* Ca3As2O8 (R-3m, rhombohedral): GGA-PBEsol volume 12.6 Å³/atom